Computed values

amorphous In-Zn oxide (In:Zn = 1:3), In atom (with a share of the trapped electrons; neighbours O at 2.12, 2.16 and 2.18 Å; H at 2.01 Å; nearest metal Zn at 2.68 Å; 1.53 Å from the defect) at an O vacancy holding one H (charge -1; as H on metal; the missing O was bonded to 1 In and 3 Zn; nearest metals In at 1.5 Å, Zn at 1.8 Å, Zn at 1.9 Å, Zn at 2.2 Å and In at 3.3 Å) by r²SCAN ΔSCF (remark: not checked against measurements; a learned potential made the glass; it may ionize in a larger cell; metals trap two of the electrons, and in HSE06 such forms are almost never as stable as charge +1; without the cell's charged background, about 0.2 eV higher per unit of positive charge) → ΔE$_B$(In 3d) with respect to the pristine-film In average -0.13 eV
polar o-Hf$_{0.5}$Zr$_{0.5}$O$_2$ with 6.25% of the cations replaced by Er and 1.56% of the O sites left vacant as compensation, (001) film at -2% biaxial strain, one quasi-random Hf15Zr15Er2O63 cell, uniform polarization reversal with oxygen crossing the cation planes, through Pbcm by r2SCAN (remark: not checked against measurements) → energy barrier for polarization reversal 144.1 meV per formula unit, energy offset of the reversed-polarization state from the starting state, without dopant migration 2.7 meV per formula unit, spontaneous polarization P$_s$ (half the switched charge along c) 66.5 μC/cm2
gaseous MnCp(CO)(OH2), name: aqua(carbonyl)(cyclopentadienyl)manganese by ωB97X-D3(BJ) (remark: a ground state's spin is unsure) → zero-point vibrational energy (ZPVE) 3.110 eV
a-In-Zn-O (cation ratio In:Zn = 1:1), Zn atom (neighbours O at 1.89, 2.00, 2.00 and 2.03 Å; nearest metal In at 3.01 Å; 2.49 Å from the defect) at interstitial H (charge +1; as a hydroxyl; nearest metals Zn at 2.5 Å, Zn at 2.5 Å, In at 2.7 Å, In at 3.0 Å and In at 3.0 Å) by LAK ΔSCF on r²SCAN geometries (remark: not checked against measurements; a learned potential made the glass; without the cell's charged background, about 0.2 eV higher per unit of positive charge) → ΔE$_B$(Zn 2p) with respect to the pristine-film Zn average 0.14 eV
α-quartz GeO2 (P3121), vacancy of O next to interstitial H, charge +1, C1 symmetry, local vibrational mode: the 2nd highest of 4, a bend or wag of H across its bond to O by HSE06 at r²SCAN's lattice → wave number within the harmonic approximation 1288 cm-1
bulk ZrF4 (C2/c), etch reaction ZrF4(s) + 2 CH3CN(g) → ZrF4(CH3CN)2(g) by HSE06-D3(BJ)//r²SCAN+rVV10 (remark: only r2SCAN+rVV10 has a lab check's verdict) → energy change of the overall reaction per etched atom 1.10 eV
amorphous multicomponent oxide with In, Ga and Zn cations in a mole ratio of 1:2:1, O atom (bonded to 1 In, 1 Ga and 1 Zn; to 2 In, 1 Ga and 1 Zn without the defect; 3.02 Å from the defect) at interstitial H (charge -1; as a hydroxyl; nearest metals Zn at 2.3 Å, Zn at 2.4 Å, Zn at 2.6 Å, Ga at 2.8 Å and Ga at 3.5 Å) by r2SCAN (remark: not checked against measurements; a learned potential made the glass; metals trap two of the electrons, and in HSE06 such forms are almost never as stable as charge +1; includes a lasting rearrangement of the glass; without the cell's charged background, about 0.2 eV higher per unit of positive charge; with the core hole its sign may differ) → initial-state O 1s core-level binding energy shift relative to the O average in the defect-free film -0.22 eV, ΔE$_B$(O 1s, initial state) with respect to the same site in the defect-free cell -0.41 eV
amorphous In-Ga-Zn oxide (In:Ga:Zn = 2:1:3), Zn atom (bonded to 4 O; 3.98 Å from the defect) at an O vacancy (charge 0; the missing O was bonded to 3 In and 1 Zn; nearest metals Zn at 1.9 Å, In at 1.9 Å, In at 2.1 Å, In at 2.3 Å and Ga at 3.3 Å) by LAK on r²SCAN geometries (remark: such values missed their lab check; a learned potential made the glass) → ⁶⁷Zn quadrupole coupling constant (C_Q) 20.8 MHz